Crystal & Symmetry & Method & Result \\
\hline
C10H18CuN6S2 & P-1 & r2SCAN+rVV10 shifted to the HSE06 gap & refractive index at 589 nm (at 21° from a) 1.66; refractive index at 589 nm (at 25° from b) 2.10; refractive index at 589 nm (at 30° from c) 2.66 \\
Mo1 O4 Zn1 & P2₁/c, No. 14 & r2SCAN shifted to the HSE06 gap & refractive index at 589 nm (perpendicular to the bc plane) 2.04; refractive index at 589 nm (along b) 2.06; refractive index at 589 nm (along c) 2.07 \\
Gd1 H2 N1 O5 & P2₁, No. 4 & r2SCAN+rVV10 shifted to the HSE06 gap & refractive index at 589 nm (perpendicular to the bc plane) 1.72; refractive index at 589 nm (along b) 1.79; refractive index at 589 nm (along c) 1.87 \\
CsGd(CO3)2 & P-1 & r2SCAN shifted to the HSE06 gap & refractive index at 589 nm (at 28° from b) 1.65; refractive index at 589 nm (at 49° from a) 1.66; refractive index at 589 nm (at 24° from c) 1.71 \\
YBiTe3 & R3m & r2SCAN+rVV10 shifted to the HSE06 gap & refractive index at 589 nm (across c) 4.61; refractive index at 589 nm (along c) 4.86 \\
Fe1 Pd1 Sb2 Zr2 & I4̄2d, No. 122 & r2SCAN shifted to the HSE06 gap & refractive index at 589 nm (across c) 6.23; refractive index at 589 nm (along c) 6.30 \\
F2 Ge1 O1 Sn1 & C2/m, No. 12 & r2SCAN+rVV10 shifted to the HSE06 gap & refractive index at 589 nm (at 22° from a) 1.99; refractive index at 589 nm (along b) 2.06; refractive index at 589 nm (at 32° from c) 2.17 \\
H5 K1 O8 P2 & P2₁/c, No. 14 & r2SCAN shifted to the HSE06 gap & refractive index at 589 nm (along b) 1.48; refractive index at 589 nm (at 54° from a) 1.50; refractive index at 589 nm (at 29° from c) 1.52 \\
MFM-300(V) (C₁₆H₈O₁₀V₂) & - & r2SCAN+rVV10 shifted to the HSE06 gap & refractive index at 589 nm (across c) 1.47; refractive index at 589 nm (along c) 1.61 \\
Al2 Ge1 S1 & I4̄2d, No. 122 & r2SCAN shifted to the HSE06 gap & refractive index at 589 nm (across c) 3.33; refractive index at 589 nm (along c) 3.44 \\
Fr2 Ga3 & I4/mmm, No. 139 & r2SCAN shifted to the HSE06 gap + spin-orbit coupling & refractive index at 589 nm (across c) 4.19; refractive index at 589 nm (along c) 3.49 \\
Na2Cd2PoO6 & C2/m & r2SCAN shifted to the HSE06 gap & refractive index at 589 nm (perpendicular to the ab plane) 1.94; refractive index at 589 nm (along a) 2.03; refractive index at 589 nm (along b) 2.04 \\
C₉H₁₁ClCuN₆ & Pmn2₁, No. 31 & r2SCAN+rVV10 shifted to the HSE06 gap & refractive index at 589 nm (along a) 1.72; refractive index at 589 nm (along b) 1.81; refractive index at 589 nm (along c) 1.62 \\
Cl3 N1 Nd2 & Pbcn, No. 60 & r2SCAN shifted to the HSE06 gap & refractive index at 589 nm (along a) 2.06; refractive index at 589 nm (along b) 2.05; refractive index at 589 nm (along c) 2.12 \\
Ga1 In1 Li2 S4 & I4̄, No. 82 & r2SCAN shifted to the HSE06 gap & refractive index at 589 nm (across c) 2.24; refractive index at 589 nm (along c) 2.26 \\
Ca4 Fe3 O24 Si8 Zn1 & P2, No. 3 & r2SCAN+U shifted to the HSE06 gap & refractive index at 589 nm (at 37° from a) 1.74; refractive index at 589 nm (along b) 1.75; refractive index at 589 nm (at 52° from c) 1.77 \\
Ba1 F6 Sn1 Zn1 & P3, No. 143 & r2SCAN shifted to the HSE06 gap & refractive index at 589 nm (across c) 1.72; refractive index at 589 nm (along c) 1.67 \\
Fr2VSeS2 & C2/m & r2SCAN+rVV10 shifted to the HSE06 gap & refractive index at 589 nm (along b) 2.04; refractive index at 589 nm (at 4° from a) 2.30; refractive index at 589 nm (nearly perpendicular to the ab plane) 2.50 \\
Ag1 F6 Tl2 Zn1 & I4/mmm, No. 139 & r2SCAN shifted to the HSE06 gap & refractive index at 589 nm (across c) 2.34; refractive index at 589 nm (along c) 1.90 \\
C12H10N2NiO4 & C2/c & r2SCAN+rVV10 shifted to the HSE06 gap & refractive index at 589 nm (along b) 1.64; refractive index at 589 nm (at 44° from c) 1.65; refractive index at 589 nm (at 44° from a) 1.75 \\
F7 Pt1 Y1 & P2₁/c, No. 14 & r2SCAN shifted to the HSE06 gap & refractive index at 589 nm (along b) 1.63; refractive index at 589 nm (nearly perpendicular to the ab plane) 1.64; refractive index at 589 nm (at 7° from a) 1.65 \\
Ag1 Al1 O6 Si2 & C2/c, No. 15 & r2SCAN shifted to the HSE06 gap & refractive index at 589 nm (at 4° from a) 1.63; refractive index at 589 nm (along b) 1.64; refractive index at 589 nm (nearly perpendicular to the ab plane) 1.65 \\
Bi1 Mg1 O6 Sc2 & R3, No. 146 & r2SCAN shifted to the HSE06 gap & refractive index at 589 nm (across c) 2.43; refractive index at 589 nm (along c) 2.07 \\
Cl12 Mn1 Rb4 Sb1 & P4/mmm, No. 123 & r2SCAN+U+rVV10 shifted to the HSE06 gap & refractive index at 589 nm (across c) 1.94; refractive index at 589 nm (along c) 1.96 \\
Br5 Cl1 Cs2 Tc1 & I4mm, No. 107 & r2SCAN+rVV10 shifted to the HSE06 gap & refractive index at 589 nm (across c) 2.16; refractive index at 589 nm (along c) 2.08 \\
I1 Li1 Pb1 Se1 & R3m, No. 160 & r2SCAN+rVV10 shifted to the HSE06 gap & refractive index at 589 nm (across c) 2.95; refractive index at 589 nm (along c) 2.99 \\
ordered Sn₀.₅Ge₀.₅Te & Pnma, No. 62 & r2SCAN+rVV10 shifted to the HSE06 gap & refractive index at 589 nm (along a) 6.10; refractive index at 589 nm (along b) 4.19; refractive index at 589 nm (along c) 4.31 \\
C14H15NO4 & P-1 & r2SCAN+rVV10 shifted to the HSE06 gap & refractive index at 589 nm (at 50° from a) 1.54; refractive index at 589 nm (at 41° from a) 1.97; refractive index at 589 nm (at 14° from c) 2.03 \\
FeTiTaO6 & P42nm & r2SCAN+U shifted to the HSE06 gap & refractive index at 589 nm (across c) 2.37; refractive index at 589 nm (along c) 2.50 \\
Cd2 Lu1 O6 Sb1 & R3, No. 146 & r2SCAN shifted to the HSE06 gap & refractive index at 589 nm (across c) 2.05; refractive index at 589 nm (along c) 2.00 \\
Cl6 Co1 Ir1 K1 & C2, No. 5 & r2SCAN+U+rVV10 shifted to the HSE06 gap & refractive index at 589 nm (along c) 1.84; refractive index at 589 nm (along a) 1.90; refractive index at 589 nm (along b) 1.91 \\
Bi2 S4 Sn1 & C2/m, No. 12 & r2SCAN+rVV10 shifted to the HSE06 gap & refractive index at 589 nm (at 17° from a) 4.00; refractive index at 589 nm (at 42° from c) 4.26; refractive index at 589 nm (along b) 4.51 \\